At the r²SCAN level, Ge at the B position (site 4 of 4) in orthorhombic B3Si (Imma, #74) (1 in every 24 substituted) shows a substitutional energy of 3.32 eV.
According to PET-MAD-S 1.6 (machine-learned potential), Bi substituting for Nb (site 2 of 2) in Nb2TiSiC4 (P3m1) (1 in 8) has a substitutional energy of 3.89 eV.
According to r²SCAN, Zn substituting for Nb in A15 Nb3Pt (Pm-3n) (1 in 24) has a substitutional energy of 0.25 eV.
According to GGA-PBEsol, Ga at the Si position in β-potassium silyl (1 in every 8 substituted) has a substitutional energy of 0.87 eV.
According to r²SCAN, Te at the Cu position (site 1 of 2) in tetragonal Cu3AsS4 (I-42m, #121) (1 in every 12 substituted) has a substitutional energy of 2.49 eV.
According to GGA-PBEsol, Cu substituting for Pd in L11 PdAg (R-3m) (1 in 16) has a substitutional energy of 0.20 eV.
At the MACE-MPA-0 (machine-learned potential) level, Hf at the Ta position (site 1 of 2) in triclinic Bi4Ta2O11 (P-1, #2) (1 in every 4 substituted) shows a substitutional energy of -0.38 eV.
At the GGA-PBEsol level, Cs substituting for K in KNa4I5 (Immm) (1 in 5) shows a substitutional energy of 0.20 eV.